Calculated properties

Within transition-state theory on r2SCAN+rVV10 (no better than guessing on published processes), the initial uptake of Mo(CO)6 after the inhibitor butanoic acid (100 Pa; a layer with a one-molecule gap in each cell wherever it stays) on bare Mo(110) versus amorphous Si3N4 with 4.3 NH2 and 4.3 NH per nm² (precursor at 10 Pa) (remark: this method missed its lab check on sticking probabilities; first steps on ideal surfaces, not a film's selectivity; one patch of a glass that a learned potential made; the limits are for a further step that takes 1 s or no time; the slab has a lower form; this approach missed its lab check on selectivity; uptake on Mo(110) is rough) is found to have a lower limit of log_10[R_uptake(Mo(110))/R_uptake(Si3N4)] at 150 °C of 12.7, a lower limit of log_10[R_uptake(Mo(110))/R_uptake(Si3N4)] at 250 °C of 7.4, an upper bound on log10 of the uptake-rate ratio, Mo(110) to Si3N4, at 150 °C of 14.4 and an upper bound on log10 of the uptake-rate ratio, Mo(110) to Si3N4, at 250 °C of 12.4.